r2SCAN+rVV10 run on antipolar Hf0.5Zr0.5O2 (orthorhombic, Pbca, No. 61) with site occupancies of 6.25% Gd (cation) and 3.12% F (anion), cell and ions relaxed to zero stress, single Hf15Zr15Gd2O62F2 SQS cell finished: average Bader charge per Gd atom = 2.22 e, average Bader charge per Hf atom = 2.73 e, average Bader charge per Zr atom = 2.69 e, average Bader charge per O atom = -1.36 e, average Bader charge per F atom = -0.82 e
r2SCAN+rVV10 run on Pca2_1 ZrO2:(Gd,Ga) with 3.12% Gd and 3.12% Ga on the cation sublattice and 1.56% charge-compensating V_O on the O sublattice, cell and ions relaxed to zero stress, single Zr30GdGaO63 SQS cell finished: average Bader charge per Gd atom = 2.21 e, average Bader charge per Zr atom = 2.69 e, average Bader charge per Ga atom = 1.99 e, average Bader charge per O atom = -1.35 e
r2SCAN+rVV10 run on vacancy-compensated Gd-doped Pca2₁ Hf0.5Zr0.5O2, Gd on 12.5% of cation sites and vacancies on 3.12% of O sites, (001) growth plane, -2% biaxial strain, disorder represented by a single quasi-random Hf14Zr14Gd4O62 supercell finished: average Bader charge per Gd atom = 2.20 e, average Bader charge per Hf atom = 2.71 e, average Bader charge per Zr atom = 2.68 e, average Bader charge per O atom = -1.36 e
r2SCAN+rVV10 run on polar orthorhombic (Pca21) ZrO2 with Gd on 12.5% of the cation sites, Ti on 6.25% of the cation sites and compensating vacancies on 3.12% of the O sites, stress-free, one quasi-random Zr26Gd4Ti2O62 cell (remark: the polar phase is strongly distorted) finished: average Bader charge per Gd atom = 2.21 e, average Bader charge per Zr atom = 2.68 e, average Bader charge per Ti atom = 2.32 e, average Bader charge per O atom = -1.34 e
r2SCAN+rVV10 run on polar orthorhombic (Pca21) HfO2 with Gd on 12.5% of the cation sites, Ti on 6.25% of the cation sites and compensating vacancies on 3.12% of the O sites, stress-free, one quasi-random Hf26Gd4Ti2O62 cell (remark: the polar phase is strongly distorted) finished: average Bader charge per Gd atom = 2.21 e, average Bader charge per Hf atom = 2.72 e, average Bader charge per Ti atom = 2.33 e, average Bader charge per O atom = -1.36 e
r2SCAN+rVV10 run on antipolar orthorhombic Pbca ZrO2 with a gadolinium cation fraction of 6.25% and a compensating oxygen-vacancy concentration of 1.56% of O sites, film constrained in plane to the (001) net of the polar phase, biaxially strained by +1%, own lowest-energy orientation, alloy modeled by one Zr30Gd2O63 SQS finished: average Bader charge per Gd atom = 2.19 e, average Bader charge per Zr atom = 2.69 e, average Bader charge per O atom = -1.35 e
r2SCAN+rVV10 run on Pca2_1 Hf0.5Zr0.5O2:(Gd,Si) with 12.5% Gd and 6.25% Si on the cation sublattice and 3.12% charge-compensating V_O on the O sublattice, cell and ions relaxed to zero stress, single Hf13Zr13Gd4Si2O62 SQS cell (remark: a more distorted form of the stress-free polar phase is lower) finished: average Bader charge per Gd atom = 2.22 e, average Bader charge per Hf atom = 2.72 e, average Bader charge per Zr atom = 2.68 e, average Bader charge per Si atom = 3.30 e, average Bader charge per O atom = -1.38 e
r2SCAN+rVV10 run on monoclinic ZrO2, space group P21/c, doped with gadolinium (12.5% of cation sites) and containing 3.12% compensating oxygen vacancies, film constrained in plane to the (111) net of the polar phase, biaxially strained by +2%, own lowest-energy orientation, alloy modeled by one Zr28Gd4O62 SQS finished: average Bader charge per Gd atom = 2.20 e, average Bader charge per Zr atom = 2.67 e, average Bader charge per O atom = -1.35 e